First-principles data

Calculations on a substrate-free HfO2 film 6 cation layers thick, cut parallel to the (-111) plane of the monoclinic P21/c crystal (clean surfaces, 2 Al substituting for Hf and 1 O vacancy per 44 Å² cell, dopants in the central layers) with r2SCAN+rVV10 (remark: not checked against measurements) yield an average bond-vector change from doping in the 1-from-surface cation layer, both-face mean of 0.08 Å, an average bond-vector change from doping in the 2-from-surface cation layer, both-face mean of 0.14 Å and an average bond-vector change from doping in the 3-from-surface cation layer, both-face mean of 0.36 Å.

Calculations on CH3N(CH2)CHCH* on Co/Si-terminated CoSi2(110) with optB88-vdW//rev-vdW-DF2 (remark: the same calculation in rev-vdW-DF2 missed its lab check) yield a formation energy (gas-phase references: CH4, NH3, H2) of 3.51 eV.

With r2SCAN+rVV10, we obtain for a neutral In atom on Si's site in H-passivated Si(001)-2×1 (2.36 nm² surface cell) (remark: its k-points omit Γ, so the gap may be too wide) a lowest unoccupied level of the slab (with In in the sixth atomic layer, relative to vacuum) of -4.78 eV, a highest occupied level of the slab (with In in the ninth atomic layer, relative to vacuum) of -4.89 eV, a lowest unoccupied level of the slab (with In in the ninth atomic layer, relative to vacuum) of -4.75 eV and a highest occupied level of the slab (with In in the top atomic layer, without that site's H, relative to vacuum) of -4.91 eV.

Calculations on a near-interface O vacancy in a-SiO2/β-Ga2O3(010) (interface 1, depth 3.1 Å into a-SiO2, 2 silicon neighbors) with DFT (r2SCAN) (remark: one site in one model; a metastable level in HSE06; a nearby site is lower; a lower state of another sort isn't counted; the same calculation in HSE06 missed its lab check) yield an ε(+2/+1) − E_VBM(β-Ga2O3) of 2.04 eV and an ε(+1/0) − E_VBM(β-Ga2O3) of 0.38 eV.